Calculated properties

According to HSE06, TiGeO$_{4}$ in Cmmm (1 + 1 superlattice) has an optical absorption threshold at 10 per micron of 4.931 eV, a reflectivity at 589 nm of 13.58 %, an extinction coefficient k at 589 nm of 0.000 and a refractive index at 193 nm of 1.945.
At the r2SCAN level, CuHg$_{2}$BSe$_{4}$ in I-4 shows an optical absorption threshold at 10 per micron of 1.496 eV, a reflectivity at 589 nm of 36.97 %, a refractive index at 589 nm of 3.458, an extinction coefficient k at 589 nm of 1.440, a refractive index at 193 nm of 1.895 and an extinction coefficient k at 193 nm of 1.707.
According to HSEsol, Mg$_{2}$ZnAs$_{2}$ in P3m1 has an optical absorption threshold at 10 per micron of 2.327 eV, a reflectivity at 589 nm of 35.93 %, a refractive index at 589 nm of 3.984, an extinction coefficient k at 589 nm of 0.181, a refractive index at 193 nm of 1.230 and an extinction coefficient k at 193 nm of 2.654.
At the M08-SO level, BaCdBiH in P4/nmm shows an optical absorption threshold at 10 per micron of 3.612 eV, a reflectivity at 589 nm of 25.77 %, a refractive index at 589 nm of 3.062, an extinction coefficient k at 589 nm of 0.000, a refractive index at 193 nm of 1.905 and an extinction coefficient k at 193 nm of 2.785.
According to LAK, Rb$_{2}$Pb$_{2}$AsBi in P3m1 has an optical absorption threshold at 10 per micron of 1.045 eV, a reflectivity at 589 nm of 35.90 %, a refractive index at 589 nm of 3.424, an extinction coefficient k at 589 nm of 1.339, a refractive index at 193 nm of 0.789 and an extinction coefficient k at 193 nm of 1.183.
At the B3LYP level, Ga$_{2}$Se$_{2}$S in I4$_{1}$md shows an optical absorption threshold at 10 per micron of 4.014 eV, a reflectivity at 589 nm of 16.73 %, a refractive index at 589 nm of 2.384, an extinction coefficient k at 589 nm of 0.000, a refractive index at 193 nm of 2.713 and an extinction coefficient k at 193 nm of 1.625.
According to HSE06, cesium cyanide in R3m has an optical absorption threshold at 10 per micron of 7.359 eV, a reflectivity at 589 nm of 5.033 %, a refractive index at 589 nm of 1.579, an extinction coefficient k at 589 nm of 0.000, a refractive index at 193 nm of 1.803 and an extinction coefficient k at 193 nm of 0.000.
At the PBEsol level, ordered Sc$_{0.5}$In$_{0.25}$Al$_{0.25}$N in Pm shows an optical absorption threshold at 10 per micron of 3.363 eV, a reflectivity at 589 nm of 23.44 %, a refractive index at 589 nm of 2.877, an extinction coefficient k at 589 nm of 0.011, a refractive index at 193 nm of 2.107 and an extinction coefficient k at 193 nm of 2.070.
At the MGGAC level, zinc-blende boron phosphide in F-43m shows an optical absorption threshold at 10 per micron of 4.289 eV, a reflectivity at 589 nm of 24.06 %, a refractive index at 589 nm of 2.926, an extinction coefficient k at 589 nm of 0.000, a refractive index at 193 nm of 5.271 and an extinction coefficient k at 193 nm of 1.924. As measured, BP (F-43m) has a refractive index of 3.
At the HSE06 level, B2AsP in P-4m2 (1 + 1 superlattice) shows an optical absorption threshold at 10 per micron of 4.268 eV, a reflectivity at 589 nm of 24.46 %, a refractive index at 589 nm of 2.957, an extinction coefficient k at 589 nm of 0.003, a refractive index at 193 nm of 4.840 and an extinction coefficient k at 193 nm of 2.105.
According to HSE06, Al$_{2}$S$_{2}$Te in I4$_{1}$md has an optical absorption threshold at 10 per micron of 3.835 eV, a reflectivity at 589 nm of 16.84 %, a refractive index at 589 nm of 2.392, an extinction coefficient k at 589 nm of 0.000, a refractive index at 193 nm of 2.765 and an extinction coefficient k at 193 nm of 1.761.
According to HSE06, bismuth niobate in Cmc2$_{1}$ has an optical absorption threshold at 10 per micron of 4.648 eV, a reflectivity at 589 nm of 15.55 %, a refractive index at 589 nm of 2.302, an extinction coefficient k at 589 nm of 0.000, a refractive index at 193 nm of 2.753 and an extinction coefficient k at 193 nm of 1.383.
At the PBEsol level, rutile titanium dioxide shows an optical absorption threshold at 10 per micron of 2.670 eV, an extinction coefficient k at 589 nm of 0.007 and a refractive index at 193 nm of 2.113. Experimentally, TiO2 (P42/mnm) has a refractive index of 2.616 (rutile, at 589 nm, lower of two principal indices).
According to HSE06, delafossite CuScO2 in R-3m has an optical absorption threshold at 10 per micron of 3.783 eV, a reflectivity at 589 nm of 14.97 %, a refractive index at 589 nm of 2.262, an extinction coefficient k at 589 nm of 0.000, a refractive index at 193 nm of 1.561 and an extinction coefficient k at 193 nm of 0.914.
According to evGW0@r2SCAN, ordered MgSn$_{0.5}$Ge$_{0.5}$O$_{3}$ in Amm2 (2 + 2 superlattice) (remark: doubtful: the result may have an error that comes from the set-up or the analysis) has an optical absorption threshold at 10 per micron of 5.864 eV.
At the r2SCAN level, RbCuC2 in P4/mmm shows an optical absorption threshold at 10 per micron of 2.245 eV, a refractive index at 193 nm of 1.528 and an extinction coefficient k at 193 nm of 0.350.
According to HSE06, KNaPo in P4/nmm has an optical absorption threshold at 10 per micron of 3.154 eV, a refractive index at 193 nm of 1.334 and an extinction coefficient k at 193 nm of 1.667.
At the HSE06 level, Ba$_{2}$CPNIBr in Cm (1 + 1 superlattice) shows an optical absorption threshold at 10 per micron of 3.814 eV, a reflectivity at 589 nm of 11.86 %, a refractive index at 589 nm of 2.050, an extinction coefficient k at 589 nm of 0.000, a refractive index at 193 nm of 1.849 and an extinction coefficient k at 193 nm of 0.860.
At the rSCAN level, LaAgO$_{3}$ in Ama2 shows an optical absorption threshold at 10 per micron of 1.962 eV, a reflectivity at 589 nm of 31.97 %, a refractive index at 589 nm of 3.380, an extinction coefficient k at 589 nm of 0.829, a refractive index at 193 nm of 2.074 and an extinction coefficient k at 193 nm of 0.805.
At the HSE06 level, Ga$_{2}$S$_{2}$Te in I4$_{1}$md shows an optical absorption threshold at 10 per micron of 3.412 eV, a reflectivity at 589 nm of 18.96 %, a refractive index at 589 nm of 2.542, an extinction coefficient k at 589 nm of 0.000, a refractive index at 193 nm of 2.546 and an extinction coefficient k at 193 nm of 1.873.
At the MGGAC level, reidite (zirconium silicate) in I4$_{1}$/a shows an optical absorption threshold at 10 per micron of 5.103 eV, a reflectivity at 589 nm of 11.37 %, a refractive index at 589 nm of 2.017, an extinction coefficient k at 589 nm of 0.000, a refractive index at 193 nm of 2.587 and an extinction coefficient k at 193 nm of 0.391. In the lab, ZrSiO4 (zircon, I41/amd) shows a refractive index of 1.925 (at 589 nm).
According to vdW-DF-cx, ordered Sr$_{0.5}$Ca$_{0.5}$TiO$_{3}$ in P4/mmm (1 + 1 superlattice) has an optical absorption threshold at 10 per micron of 2.626 eV, a reflectivity at 589 nm of 23.47 %, a refractive index at 589 nm of 2.879, an extinction coefficient k at 589 nm of 0.006, a refractive index at 193 nm of 2.111 and an extinction coefficient k at 193 nm of 0.961.
According to r2SCAN+D4, LiBSe$_{2}$ in I-42d has an optical absorption threshold at 10 per micron of 4.192 eV, a reflectivity at 589 nm of 19.90 %, a refractive index at 589 nm of 2.611, an extinction coefficient k at 589 nm of 0.000, a refractive index at 193 nm of 2.666 and an extinction coefficient k at 193 nm of 2.454.
According to r2SCAN+D4, BaSrCd2Bi2H2 in P4mm (1 + 1 superlattice) has an optical absorption threshold at 10 per micron of 1.774 eV, a reflectivity at 589 nm of 44.77 %, a refractive index at 589 nm of 4.660, a refractive index at 193 nm of 0.850 and an extinction coefficient k at 193 nm of 1.701.
According to HSE06+D3(BJ), GeSeS in Pmmn (4 + 4 superlattice) has an optical absorption threshold at 10 per micron of 3.679 eV, a reflectivity at 589 nm of 21.32 %, a refractive index at 589 nm of 2.713, an extinction coefficient k at 589 nm of 0.075, a refractive index at 193 nm of 2.380 and an extinction coefficient k at 193 nm of 2.056.
According to RS-DDH, Al$_{2}$SSe$_{2}$ in I4$_{1}$md has an optical absorption threshold at 10 per micron of 5.332 eV, a reflectivity at 589 nm of 13.26 %, a refractive index at 589 nm of 2.145, an extinction coefficient k at 589 nm of 0.000, a refractive index at 193 nm of 3.416 and an extinction coefficient k at 193 nm of 1.167.
At the r2SCAN level, MgVIrZn in F-43m shows an optical absorption threshold at 10 per micron of 0.786 eV, a reflectivity at 589 nm of 59.48 %, a refractive index at 589 nm of 2.764, an extinction coefficient k at 589 nm of 3.622, a refractive index at 193 nm of 1.271 and an extinction coefficient k at 193 nm of 2.140.
According to TASK, SrPbH$_{2}$O$_{2}$ClBr in P3m1 (1 + 1 superlattice) has an optical absorption threshold at 10 per micron of 5.691 eV, a reflectivity at 589 nm of 7.616 %, a refractive index at 589 nm of 1.762, an extinction coefficient k at 589 nm of 0.000, a refractive index at 193 nm of 2.452 and an extinction coefficient k at 193 nm of 0.393.
At the HSE06+D3 level, Al$_{2}$SeSBr$_{2}$ in Pm shows an optical absorption threshold at 10 per micron of 5.363 eV, a reflectivity at 589 nm of 11.77 %, a refractive index at 589 nm of 2.045, an extinction coefficient k at 589 nm of 0.000, a refractive index at 193 nm of 3.085 and an extinction coefficient k at 193 nm of 0.909.
At the sX-LDA level, AgAuO$_{2}$ in P2/m (1 + 1 superlattice) shows an optical absorption threshold at 10 per micron of 1.188 eV, a reflectivity at 589 nm of 31.45 %, a refractive index at 589 nm of 3.255, an extinction coefficient k at 589 nm of 0.943, a refractive index at 193 nm of 1.873 and an extinction coefficient k at 193 nm of 1.392.
According to CAM-B3LYP, K6OSeS in P-3m1 (SL with (m, n) = (2, 2)) has an optical absorption threshold at 10 per micron of 6.420 eV, a reflectivity at 589 nm of 6.244 %, a refractive index at 589 nm of 1.666, an extinction coefficient k at 589 nm of 0.000, a refractive index at 193 nm of 2.060 and an extinction coefficient k at 193 nm of 0.152.
According to PBEsol, CuScS2 in I-42d has an optical absorption threshold at 10 per micron of 1.918 eV, a reflectivity at 589 nm of 38.23 %, a refractive index at 589 nm of 4.025, an extinction coefficient k at 589 nm of 0.900, a refractive index at 193 nm of 1.834 and an extinction coefficient k at 193 nm of 1.462.